First-principles data

stack with 2 ML of (110) BCC Ta between bottom and top (110) BCC W, listed from the bottom up, strained by up to 2.7%, close-packed rows parallel / r2SCAN + Landauer transport (remark: this method missed its lab check on sharp joins of pure metals; an idealized interface) / specific resistance: 1.09 fΩ m² / mean electron reflection probability: 46.6 % / Landauer conductance per area: 0.4261 ×10¹⁵ S/m²
antiphase boundary on (1 1 0) with displacement vector 1/2[1 -1 0] in L12 Al3Sc / LAK + Landauer transport (remark: the same calculation in r2SCAN missed its lab check on pure metals' clean boundaries) / specific resistance: 1.42 fΩ m² / mean electron reflection probability: 44.7 % / Landauer conductance per area: 0.3154 ×10¹⁵ S/m²
junction with 6.8 C atoms per nm² sandwiched between (001)-oriented C54 TiSi2 electrodes, listed from the bottom up, close-packed rows parallel, with a the shortest axis and c the longest / r2SCAN + Landauer transport (remark: this method missed its lab check on sharp joins of pure metals; an idealized interface; a lower structure may exist) / specific resistance: 2.90 fΩ m² / mean electron reflection probability: 61.0 % / Landauer conductance per area: 0.2102 ×10¹⁵ S/m²
bcc Ta(110)–hcp Ru(0001) contact, the lowest in energy of 3 small samples, listed from the bottom up, matched at 9:11 surface cells, strained by up to 0.1%, each crystal's close-packed rows turned from the last one's by 5°, with about 50% of the atoms exchanged at random between the two interfacial planes / LAK + Landauer transport (remark: the same calculation in r2SCAN missed its lab check on sharp joins of pure metals; the mixing is imposed, and needn't be stable; may not be converged) / specific resistance: 1.06 fΩ m² / mean electron reflection probability (incident from the lower Ta): 63.1 % / mean electron reflection probability (incident from the upper Ru): 64.5 % / Landauer conductance per area: 0.6010 ×10¹⁵ S/m²
CsCl-type NiAl(110) / 6.9 Si atoms nm⁻² / CsCl-type NiAl(110), listed from the bottom up, close-packed rows parallel / LAK + Landauer transport (remark: the same calculation in r2SCAN missed its lab check on sharp joins of pure metals; an idealized interface; a lower structure may exist) / specific resistance: 0.677 fΩ m² / mean electron reflection probability: 40.9 % / Landauer conductance per area: 0.6051 ×10¹⁵ S/m²
the Σ33 (714)[11-2] symmetric tilt grain boundary in fcc Rh / LAK + Landauer transport (remark: the same calculation in r2SCAN missed its lab check; the boundary changed form in its last relaxation) / specific resistance: 0.343 fΩ m² / mean electron reflection probability: 44.8 % / Landauer conductance per area: 1.307 ×10¹⁵ S/m²
the hcp Ru(0001) / 12 atomic planes of O-terminated rutile RuO2(100) / hcp Ru(0001) junction, listed from the bottom up, matched at 12:5:12 surface cells, strained by up to 3%, close-packed rows parallel / r2SCAN + Landauer transport (remark: this method missed its lab check on sharp joins of pure metals; an idealized interface; a layer is distorted or partly rebuilt; a lower structure may exist) / specific resistance: 3.69 fΩ m² / mean electron reflection probability: 86.3 % / Landauer conductance per area: 0.2340 ×10¹⁵ S/m²
Σ55 (9-52)[11-2] symmetric tilt grain boundary in fcc Al / r2SCAN + Landauer transport (remark: this method missed its lab check) / specific resistance: 0.343 fΩ m² / mean electron reflection probability: 32.6 % / Landauer conductance per area: 0.9496 ×10¹⁵ S/m²
the Σ5 (310)[001] symmetric tilt grain boundary in C11b WSi2 / PBEsol + Landauer transport (remark: the same calculation in r2SCAN missed its lab check on pure metals' clean boundaries; sensitive to the cell, as the crystal has few channels; may not be converged) / specific resistance: 8.78 fΩ m² / mean electron reflection probability: 54.7 % / Landauer conductance per area: 0.06228 ×10¹⁵ S/m²
Σ77 (8-23)[11-2] symmetric tilt grain boundary in CsCl-type IrAl / PBEsol + Landauer transport (remark: the same calculation in r2SCAN missed its lab check on pure metals' clean boundaries; may not be converged) / specific resistance: 5.50 fΩ m² / mean electron reflection probability: 64.5 % / Landauer conductance per area: 0.1172 ×10¹⁵ S/m²
Σ61 (11 1 0)[001] symmetric tilt grain boundary in bcc W / LAK + Landauer transport (remark: the same calculation in r2SCAN missed its lab check) / specific resistance: 0.530 fΩ m² / mean electron reflection probability: 29.3 % / Landauer conductance per area: 0.5523 ×10¹⁵ S/m²
49.1°[111] (0 1 -1)/(-4 5 -1) ATGB in fcc Cu / r2SCAN + Landauer transport (remark: this method missed its lab check; a form of nearly equal energy has another resistance) / specific resistance: 0.197 fΩ m² / mean electron reflection probability (incident from the (0 1 -1) grain): 19.0 % / mean electron reflection probability (incident from the (-4 5 -1) grain): 18.4 % / Landauer conductance per area: 0.9496 ×10¹⁵ S/m²
bcc Mo(001) / fcc Rh(001) junction, listed from the bottom up, matched at 10:13 surface cells, strained by up to 1.4%, each crystal's close-packed rows turned from the last one's by 15° / PBEsol + Landauer transport (remark: the same calculation in r2SCAN missed its lab check; an idealized interface) / specific resistance: 1.25 fΩ m² / mean electron reflection probability (incident from the lower Mo): 58.3 % / mean electron reflection probability (incident from the upper Rh): 76.7 % / Landauer conductance per area: 0.5400 ×10¹⁵ S/m²
fcc Cu(111) / bcc W(110) junction, listed from the bottom up, matched at 9:7 surface cells, strained by up to 1.3%, each crystal's close-packed rows turned from the last one's by 7° / PBEsol+SOC + Landauer transport (remark: the same calculation in r2SCAN missed its lab check; an idealized interface) / specific resistance: 2.96 fΩ m² / mean electron reflection probability (incident from the lower Cu): 78.0 % / mean electron reflection probability (incident from the upper W): 67.5 % / Landauer conductance per area: 0.2456 ×10¹⁵ S/m²
bcc Mo(110) / 3 atomic planes of N-terminated rock-salt TiN(111) / hcp Ru(0001) junction, listed from the bottom up, matched at 14:12:15 surface cells, strained by up to 3.8%, each crystal's close-packed rows turned from the last one's by 0° then 19° / PBEsol + Landauer transport (remark: the same calculation in r2SCAN missed its lab check on sharp joins of pure metals; an idealized interface) / specific resistance: 2.85 fΩ m² / mean electron reflection probability (incident from the lower Mo): 77.4 % / mean electron reflection probability (incident from the upper Ru): 83.2 % / Landauer conductance per area: 0.2812 ×10¹⁵ S/m²
antiphase boundary on (1 1 0) with displacement vector 1/2[1 -1 0] in L12 Al3Li / r2SCAN + Landauer transport (remark: this method missed its lab check on pure metals' clean boundaries) / specific resistance: 0.191 fΩ m² / mean electron reflection probability: 15.0 % / Landauer conductance per area: 0.7858 ×10¹⁵ S/m²